r2SCAN+rVV10 run on NiFeGe (P-62m) finished: formation energy from the elements = -0.1 eV/atom